## tetragonal ScAuIn₅ [P4/mmm]
LDA results
formation energy: -0.26 eV atom⁻¹

## TiSn3S8 [P2/m]
LDA results
remark: doubtful: it includes the strain energy of another functional's geometry
formation energy: -0.68 eV atom⁻¹

## orthorhombic SrEuPt₂Ge₆ [Amm2]
r2SCAN results
formation energy: -0.68 eV atom⁻¹

## Mg2GeZn2O5 [R3m]
BEEF-vdW results
formation energy: -1.80 eV atom⁻¹

## monoclinic SrGe₂Cl₆ [C2/m]
r2SCAN+rVV10 results
formation energy: -1.53 eV atom⁻¹

## tetragonal BaMg₂InGa [I4mm]
HSE06 results
formation energy: -0.36 eV atom⁻¹

## TiMnSb [P4/nmm]
HSE06 results
formation energy: 0.16 eV atom⁻¹

## Rb2K2SrCa3Sb4 [Fmm2]
r2SCAN results
formation energy: -0.98 eV atom⁻¹